Simulation summary

r2SCAN run on NbPt6Ni2, (100) film, about 11 Å thick (on the ordered crystal's own axes) finished: density of electronic states g(E) within roughly 0.2 eV on either side of the Fermi level = 0.842 states/eV per atom
LDA run on Ti4Fe in I4/m, (100) surface, 14.1 Å film finished: density of electronic states g(E) within roughly 0.2 eV on either side of the Fermi level = 1.269 states/eV per atom
optB88-vdW run on Ba4Mg5Y(110) in P4/mmm, #123, 5.8 Å thick layer finished: density of electronic states g(E) within roughly 0.2 eV on either side of the Fermi level = 1.046 states/eV per atom
PBEsol run on rutile-type ruthenium dioxide(100), 8.9 Å thick layer finished: density of electronic states g(E) within roughly 0.2 eV on either side of the Fermi level = 0.548 states/eV per atom
r2SCAN run on MgSnP(100) in P4/nmm, #129, 13.1 Å thick layer (remark: doubtful) finished: density of electronic states g(E) within roughly 0.2 eV on either side of the Fermi level = 0.267 states/eV per atom
vdW-DF-cx run on Co4Ni3(100) in Immm, #71, 3.6 Å thick layer finished: density of electronic states g(E) within roughly 0.2 eV on either side of the Fermi level = 1.446 states/eV per atom, electron spin polarization in an energy window around EF = -76.05 %, maximum site-projected spin moment = 1.881 μB
HSE06 run on MnCo4 in I4/m, (110) surface, 7.7 Å film finished: density of electronic states g(E) within roughly 0.2 eV on either side of the Fermi level = 0.264 states/eV per atom, electron spin polarization in an energy window around EF = -9.54 %, maximum site-projected spin moment = 3.925 μB
HISS run on V2W5(001) in C2/m, #12, 6.9 Å thick layer finished: density of electronic states g(E) within roughly 0.2 eV on either side of the Fermi level = 0.695 states/eV per atom
r2SCAN run on Sc8InS4(101) in I4/m, #87, 6.9 Å thick layer finished: density of electronic states g(E) within roughly 0.2 eV on either side of the Fermi level = 0.779 states/eV per atom
r2SCAN run on Ta4GaGeC2(11-20) in P-6m2, #187, 6.3 Å thick layer finished: density of electronic states g(E) within roughly 0.2 eV on either side of the Fermi level = 0.461 states/eV per atom
HSEsol run on TiCuAl in P-6m2 finished: density of electronic states g(E) within roughly 0.2 eV on either side of the Fermi level = 0.500 states/eV per atom, average Fermi velocity = 4.225 10⁵ m/s
HSE06 run on TaCoAl2(110) in P4/mmm, #123, 10.0 Å thick layer finished: density of electronic states g(E) within roughly 0.2 eV on either side of the Fermi level = 0.345 states/eV per atom, electron spin polarization in an energy window around EF = -7.77 %, maximum site-projected spin moment = 1.666 μB